Calculated properties

We ran r2SCAN on orthorhombic ordered Nb0.5Ta0.5WSi [Fmm2] (same cell size and shape as HfTaW2Si2) (remark: without LO-TO splitting) and found that its highest zone-center phonon frequency is 449 cm⁻¹. We ran PBEsol on rhombohedral KNa2YCl6 [R3] (remark: without LO-TO splitting) and found that its highest zone-center phonon frequency is 262 cm⁻¹. When C2Cl4S2 [P21/c] (at 6 GPa) is calculated with rVV10 (remark: without LO-TO splitting), the highest zone-center phonon frequency is 808 cm⁻¹. When tetragonal Al2CO [P-4m2] is calculated with PET-OMAD-S (machine-learned potential) (remark: without LO-TO splitting), the highest zone-center phonon frequency is 786 cm⁻¹.